First-principles data

LaTe3 in Cmcm, sheet, 2 layers by PBE+D3(BJ) (remark: doubtful) -> cleavage energy 0.60 J m-2
BiBa₄P in Cmcm by PBE -> density of electronic states g(E) within roughly 0.4 eV on either side of the Fermi level 0.608 states/eV per atom
TiCrO4 in Cmmm, (010) surface, 13.0 Å film by PBE -> density of electronic states g(E) within roughly 0.2 eV on either side of the Fermi level 0.317 states/eV per atom, spin polarization around the Fermi energy 100 %, maximum local spin moment 2.142 Bohr magnetons
MoTiC in P3m1, (112̄0) facet, d_slab = 6.0 Å by PET-OMat-S (machine-learned potential) -> γ_surf 3.03 J m-2
Al₅Cu₄Fe in P4/mmm by PBEsol -> unit-cell edge length a 2.940 Å, lattice parameter c 14.52 Å, ρ_calc 5.888 g/cm³, mean nearest-neighbor separation 2.516 Å, smallest interatomic separation 2.455 Å
vacancy-ordered double perovskite cesium tin(IV) iodide, (111) facet, d_slab = 20.9 Å by HSE06@PBE -> electron affinity (EA) 5.22 eV
PtPdGeSi in Pmc21, (010) surface, 12.2 Å film by PBEsol -> mean nearest-neighbor separation 2.438 Å, film thickness (nucleus to nucleus) 10.88 Å, smallest interatomic separation 2.362 Å
HfTiN2 in Pmmn by MACE-MPA-0 (machine-learned potential) -> atomic volume 10.7 Å3/atom
SnInAg in Amm2, (010) facet, d_slab = 5.2 Å by r2SCAN -> density of electronic states g(E) within roughly 0.2 eV on either side of the Fermi level 0.464 states/eV per atom
CrO3 in Ama2, N substituting for O (site 3 of 3), 1 in 24 by r²SCAN+rVV10 -> total spin moment per cell 1 Bohr magnetons, maximum local spin moment 0.565 Bohr magnetons
ordered Ge₀.₅Si₀.₅C in R3m, neutral silicon-on-carbon antisite defect (site 2 of 2), 28 atoms per supercell, pure elements as reference by LDA (remark: doubtful: it includes the strain energy of another functional's geometry) -> defect formation energy 0.45 eV
TiZrN2 in P4/mmm, neutral O interstitial, 32-atom cell by r2SCAN -> density of electronic states g(E) within roughly 0.4 eV on either side of the Fermi level 0.397 states/eV per atom
Ga₂InP₂As, film, in (100) orientation,, about 8 Å thick, orientation given in the ordered crystal's axes, with antimony in place of the outermost arsenic by LDA -> ionization energy 5.08 eV
CuPt-ordered GaP₀.₅As₀.₅, neutral missing phosphorus atom, 28 atoms per supercell, pure elements as reference by LDA (remark: doubtful: it includes the strain energy of another functional's geometry) -> defect formation energy 3.60 eV
Al₃Ga₂InN₆ in P1, lead dopant on a gallium site (site 2 of 2), 1 out of 4 by LAK (remark: doubtful: it includes the strain energy of another functional's geometry) -> substitution energy 5.08 eV
NbTi₄N₅ in Immm by PET-OMAD-S (machine-learned potential) -> atomic volume 9.5 Å3/atom